DFT results

Task: estimate the r2SCAN result for Cd2Sn2AsSb3 (C2).
Answer: a-axis lattice constant 14.20 angstrom, b lattice parameter 6.485 angstrom and lattice parameter c 6.452 angstrom

Task: estimate the r2SCAN result for the point defect Au_Ni in L12 Ni3Al (site fraction 1/24).
Answer: a-axis lattice constant 3.551 angstrom, average nearest-neighbor distance at the 12-coordinate dopant site 2.581 angstrom and volumetric strain based on volume per atom 2.141 %

Q: What does r2SCAN give for HfPtSi2 (Pmn21)?
A: The a-axis lattice constant is 4.057 angstrom, the b lattice parameter is 5.765 angstrom, the lattice parameter c is 5.257 angstrom, the theoretical density is 11.61 g/cm^3, the average nearest-neighbor distance is 2.580 angstrom and the shortest interatomic contact is 2.523 angstrom.

Q: What does r2SCAN give for the point defect Zr_Sc in scandium nickel phosphide (ScNi2P2) (P-3m1) (site fraction 1/6)?
A: The a-axis lattice constant is 3.697 angstrom, the lattice parameter c is 6.048 angstrom, the average nearest-neighbor distance at the 6-coordinate dopant site is 2.670 angstrom and the volumetric strain based on volume per atom is -0.094 %.

Task: estimate the r2SCAN result for the point defect Ca_Pt in α-Pt2Si (site fraction 1/16).
Answer: a-axis lattice constant 4.087 angstrom, lattice parameter c 5.704 angstrom, average nearest-neighbor distance at the 10-coordinate dopant site 2.790 angstrom and volumetric strain based on volume per atom 2.806 %

Q: What does r2SCAN give for Sr2PdNi3As4 (P-4m2)?
A: The a-axis lattice constant is 4.286 angstrom and the lattice parameter c is 9.696 angstrom.

Q: What does r2SCAN give for Sn3Ge3Si (Cm)?
A: The a-axis lattice constant is 7.378 angstrom, the b lattice parameter is 4.260 angstrom and the lattice parameter c is 24.59 angstrom.

Q: What does HSE06 give for Ga2Al3P5 (R3m)?
A: The a-axis lattice constant is 3.865 angstrom, the lattice parameter c is 47.33 angstrom, the theoretical density is 3.054 g/cm^3, the average nearest-neighbor distance is 2.365 angstrom and the shortest interatomic contact is 2.363 angstrom.